Within rev-vdW-DF2, SiClI* → SiI* + Cl* on Co/Si-terminated CoSi₂(110) (remark: the barrier may be too low, as DFT didn't follow the whole path) is found to have a TS Cl···Si distance (bond cleavage) of 2.69 angstrom, a ν_imag of the transition state (magnitude, slab frozen) of 29 cm⁻¹, a q_ads(TS), net Bader charge of -0.40 e and a ΔE_ZPE‡ for the forward reaction of -0.02 eV.